| Crystal | Space group | experimental value | Method | Remark | Formation enthalpy [eV atom⁻¹] |
|---|---|---|---|---|---|
| hexagonal AlYAg | P63/mmc | - | HSE | - | -0.4 |
| cubic Al4CdCa | F-43m | - | PET-OMAD-S (machine-learned potential) | - | -0.1 |
| trigonal lithium silicofluoride | P-31m | Li2SiF6 (P321): formation enthalpy -2880 kJ/mol (298.15 K) | DFT-LDA | doubtful: it includes the strain energy of another functional's geometry | -3.4 |
| monoclinic Al2In2NP3 | C2 | - | HSE | - | -0.5 |
| hexagonal CuBaSi | P63/mmc | - | vdW-DF3-opt2 | - | -0.3 |
| rhombohedral PbAg2SrCl6 | R-3 | - | r2SCAN+rVV10 | - | -1.5 |
| monoclinic ZnMg3O4 | C2/m | - | r²SCAN | - | -2.6 |
| TiVC2 | R3m | - | HSE | - | -0.6 |
| trigonal Ta2LiNaS4 | P-3m1 | - | GGA-PBEsol | - | -1.3 |
| hexagonal SnCrO2 | P63/mmc | - | BLYP | doubtful: it includes the strain energy of another functional's geometry | -1.5 |
| Na2BaSiTe4 | I-42m | - | r²SCAN | - | -1.0 |
| rhombohedral BiRbOTe | R3m | - | r²SCAN | - | -0.9 |
| triclinic W2SeSTe2 | P1 | - | HSE06+D3(BJ) | - | -0.4 |
| cubic Hg3ZnTe4 | P-43m | - | PET-MAD-S 1.6+D3(BJ) (machine-learned potential) | - | -0.3 |
| orthorhombic Zn2Ag3CuY | Fmm2 | - | PET-OMat-S (machine-learned potential) | - | -0.2 |
| tetragonal ZnNa2O2 | I4/mmm | ZnNa2O2 (phase not stated): formation enthalpy -188 kcal/mol (298 K) | HSE | - | -1.3 |
| rhombohedral NiSrSi2 | R-3m | - | MACE-MPA-0 (machine-learned potential) | - | -0.6 |
| rhombohedral TaLaMg2O6 | R-3 | - | SevenNet-l3i5+D3(BJ) (machine-learned potential) | - | -3.0 |
| rhombohedral diindium trisulfide | R-3m | In2S3 (I41/amd): formation enthalpy -355.6 kJ/mol, or -0.7371 eV/atom (298 K) | TM | doubtful: it includes the strain energy of another functional's geometry | -0.7 |
| orthorhombic PbMgGeO4 | Pmc21 | - | r2SCAN+rVV10 | - | -1.5 |
| monoclinic Sn5GeSi2C2 | Cm | - | r²SCAN | - | 0.5 |
| K2LiAgThO4 | Cm | - | GGA-PBEsol | - | -2.0 |
| cubic Li4Cl3Br | Pm-3m | - | GGA-PBEsol | - | -1.8 |
| monoclinic AgSi | P21/m | - | DFT-LDA | doubtful: it includes the strain energy of another functional's geometry | 0.3 |
| tetragonal TiScY | I4mm | - | RPA@r2SCAN | doubtful: it includes the strain energy of another functional's geometry | 0.2 |
| monoclinic Al3In3AsN4Sb | Cm | - | GGA-PBEsol | - | -0.3 |
| tetragonal PtIrW2 | P4/mmm | - | RPA@r2SCAN | - | -0.2 |
| In3Cr2NiO6 | C2/m | - | r²SCAN | not the ground state | -1.6 |
| rhombohedral ZrSn2SiO6 | R3 | - | LAK | doubtful: it includes the strain energy of another functional's geometry | -2.5 |
| monoclinic Zr2Y4C5N | Cm | - | HSE | - | -0.5 |
| triclinic Cd5STe2Se2 | P1 | - | BEEF-vdW | - | -0.6 |
| trigonal HgCd2STe2 | P3m1 | - | GGA-PBEsol | - | -0.3 |